Computed values

compound  symmetry  theory  remark  magnetization M [Bohr magnetons per atom]
TlCO3  Cmcm  GGA-PBEsol  -  0.0
Ti₃Ru₂Pb₂  I4/mmm  r²SCAN  the magnetic order is undecided  0.2
K₂CuAlF₆  Fm-3m  r²SCAN+rVV10  -  0.0
Ti12O25  C2/m  r²SCAN  the magnetic order is undecided  0.0
TiVMo  P3m1  r²SCAN  the magnetic order is undecided  0.1
Sr2MgWO6  I4/m  r²SCAN  -  0.0
alpha-germanium telluride  -  r²SCAN+D4  -  0.0
SbTe₂  P6₃mc  r²SCAN+D4  -  0.0
Ti₇Pd₁₁In₂  I4/mmm  r²SCAN  the magnetic order is undecided  0.0
AgCdSb₂Se₃S₂  R3m  r²SCAN+rVV10  -  0.0
Li2CuPS4  I-4  r²SCAN  -  0.0
PdHf₈Ge₄Te₈  P3m1  r²SCAN  -  0.0